First-principles data

| crystal | space group | system | theory | result |
|---|---|---|---|---|
| Nb4CN3 | Cmmm, No. 65 | boron replacing nitrogen (site 2 of 2), 8.33% B | PBEsol | density of states within about 0.4 eV of the Fermi level 0.394 states/eV per atom |
| InGaO3 | R3c | - | r²SCAN | shear modulus (Hill average) 81.55 GPa; Young's modulus (Hill average) 213.5 GPa; elastic constant C11 347.2 GPa; elastic constant C12 167.3 GPa; elastic constant C13 108.0 GPa; elastic constant C33 254.3 GPa |